{"formula": "amorphous InGaZnO4 quenched at 3 K/ps", "case": "Ga atom (bonded to 5 O; 2.85 Å from the defect) at an O vacancy holding two H (charge +2; as one H on metal and a hydroxyl; the missing O was bonded to 1 In, 1 Ga and 2 Zn; nearest metals Ga at 1.9 Å, Zn at 2.1 Å, Zn at 2.5 Å, In at 2.6 Å and Ga at 3.5 Å)", "xc": "HSE06 on r2SCAN geometries", "remark": "such values missed their lab check; a learned potential made the glass; includes a lasting rearrangement of the glass", "⁷¹Ga QCC (C_Q) [MHz]": 21.4}